Calculated properties

Within DFT-r2SCAN, the H interstitial at Si3N4/polar Al0.25Ga0.75N interfaces (3.6 Å into the Al0.25Ga0.75N from interface 1, the metal face, (0001), of Al0.25Ga0.75N against Si3N4, bonded to 1 N at charge +1, bonded to 1 Al + 2 Ga at charge -1) (remark: one site in one model; a metastable level in HSE06; the H stays a proton, with its electrons on the stack's own atoms; the same calculation in HSE06 missed its lab check) is found to have a Fermi level position above the Al0.25Ga0.75N VBM where the stable charge state changes between +1 and 0 of 2.77 eV.